First-principles data

crystal & symmetry & system & functional & remark & V/N [A^3/atom] \\
\hline
FrKNaAs & P-3m1 & - & PET-MAD-S 1.6 (machine-learned potential) & doubtful: it relaxed to a cell whose proportions differ from the given one's by over 8% & 45.2 \\
Sc2S2Te & #164 & - & PET-OMat-S (machine-learned potential) & - & 23.1 \\
CH3GeNO & #62 & - & SevenNet-l3i5+D3(BJ) (machine-learned potential) & - & 14.3 \\
FeMnSr3O7 & #63 & - & SevenNet-l3i5 (machine-learned potential) & not the ground state & 13.0 \\
Cu2Cd3Ca2 & #12 & (001)-plane biaxial strain: -0.8% & PET-OMat-S (machine-learned potential) & - & 22.0 \\
SNF & #114 & pressurized to 3 GPa & vdW-DF2 & - & 13.4 \\
InBNSb & #156 & - & r²SCAN & - & 17.3 \\
Fe2BaSi & #194 & - & r²SCAN & doubtful & 21.6 \\